Calculated properties

We ran HISS on near-interface V_O, SiO2 on the polar faces of GaN (1.4 Å into the amorphous SiO2 from interface 2, the N face, (000-1), of GaN against SiO2, at a site bonded to 2 Si) (remark: one site in one model; shallow levels aren't counted; includes a wider rearrangement of the stack) and found that its equilibrium trap charge state with the Fermi level at E_v of GaN is 2 e and its favored charge state under n-type-limit conditions, E_F = E_C of GaN is 0.00 e.
When near-interface O vacancy in Al2O3/GaN(0001) (4.7 Å into the amorphous Al2O3 from interface 2, the N face, (000-1), of GaN against Al2O3, at a site bonded to 3 Al) is calculated with TASK (remark: one site in one model; shallow levels aren't counted; includes a wider rearrangement of the stack; a lower structure may be missing), the equilibrium trap charge state with the Fermi level at E_v of GaN is 2 e and the favored charge state under n-type-limit conditions, E_F = E_C of GaN is 0.00 e.
When an N vacancy with added F near the interface of pseudomorphic Al0.25Ga0.75N on GaN(0001) (1.6 Å into the GaN from interface 1, the Ga face, (0001), of GaN against Al0.25Ga0.75N) is calculated with HISS (remark: one site in one model; shallow levels aren't counted), the equilibrium trap charge state with the Fermi level at E_v of GaN is 2 e and the favored charge state under n-type-limit conditions, E_F = E_C of GaN is 0.00 e.
When an N dangling bond (backed by three Ga) with added H near the interface of Al2SiO5 on GaN(0001) (1.2 Å into the GaN from interface 2, the N face, (000-1), of GaN against Al2SiO5) is calculated with HISS (remark: one site in one model; shallow levels aren't counted; a lower structure may be missing), the equilibrium trap charge state with the Fermi level at E_v of GaN is 2 e and the favored charge state under n-type-limit conditions, E_F = E_C of GaN is 0.00 e.
We ran TASK on a Ga dangling bond (backed by three N) with Si in place of the Ga near the interface of Si3N4 on the polar faces of GaN (0.6 Å into the GaN from interface 1, the Ga face, (0001), of GaN against Si3N4) (remark: one site in one model; shallow levels aren't counted; the defect moves or rebonds away from this site; a nearby site is lower; its depth differs with its charge) and found that its equilibrium trap charge state with the Fermi level at E_v of GaN is 2 e and its favored charge state under n-type-limit conditions, E_F = E_C of GaN is 0.00 e.